Calculated properties

CaCdI4 in P2/m; PBE+D4; Hill shear modulus: 8.24 GPa; aggregate Young's modulus Y (VRH): 21.08 GPa; ν_VRH: 0.278
CaZrCo10 in P6/mmm; PET-OMat-S (machine-learned potential); Hill shear modulus: 32.32 GPa; aggregate Young's modulus Y (VRH): 89.88 GPa; C11: 163.9 GPa; C12: 137.0 GPa; C13: 93.94 GPa; C33: 257.2 GPa
FeCo2Ni3 in P2/m; MACE-MPA-0 (machine-learned potential); Hill shear modulus: 105.6 GPa; aggregate Young's modulus Y (VRH): 271.1 GPa
PtPdGeSi in Pmn21; MACE-MPA-0 (machine-learned potential); Hill shear modulus: 50.41 GPa; aggregate Young's modulus Y (VRH): 135.4 GPa